- Sc2SnO2 (I4/mmm): r²SCAN modulus of rigidity (G) 31.8 GPa, Young's modulus 84 GPa
- karrooite (magnesium dititanate) (Cmcm, No. 63): r2SCAN+U modulus of rigidity (G) 80 GPa, Young's modulus 208 GPa; vs experimental value: Young's modulus = 250 GPa (298 K)
- TiRe2 intermetallic (I4/mmm, No. 139): r²SCAN modulus of rigidity (G) 142 GPa, Young's modulus 367 GPa
- CaTi2SnO6 (calcium titanium tin oxide) (Amm2, No. 38): r²SCAN modulus of rigidity (G) 53 GPa, Young's modulus 134 GPa
- Hf2ZrSi2 (P4/mbm): r²SCAN modulus of rigidity (G) 99 GPa, Young's modulus 242 GPa
- CaLaC (calcium lanthanum carbide) (R3m, No. 160): r²SCAN modulus of rigidity (G) 13 GPa, Young's modulus 34 GPa
- Al2SrSb2O7 (R32, No. 155): r²SCAN modulus of rigidity (G) 27 GPa, Young's modulus 72 GPa
- cesium aluminate (CsAlO2) (Fd-3m, No. 227): r²SCAN modulus of rigidity (G) 53 GPa, Young's modulus 137 GPa
- LiAlO2 (I-42d): r²SCAN modulus of rigidity (G) 60 GPa, Young's modulus 150 GPa
- Fe2CoAl2B2 (iron cobalt aluminum boride) (Cmmm, No. 65): r²SCAN modulus of rigidity (G) 136 GPa, Young's modulus 331 GPa
- Ni2MnGa intermetallic (I4/mmm, No. 139): r²SCAN modulus of rigidity (G) 69 GPa, Young's modulus 183 GPa
- Co3Ni intermetallic (P63/mmc, No. 194): r²SCAN modulus of rigidity (G) 115 GPa, Young's modulus 294 GPa